Computed values

crystal, symmetry, method, result
KDySiS4, P21, r2SCAN, n-type DOS effective mass 2.3 m0; electron effective density of states (Nc) at 300 K 8.8e+19 cm^-3; E_CB2 − E_CB1 0.39 eV; effective mass of a hole (m*_h) 2.0 m0; hole DOS mass m_dh 3.7 m0; effective density of states in the valence band at 300 K 1.8e+20 cm^-3
cubic TiVWAl, "F-43m, #216", r2SCAN, B_0 168 GPa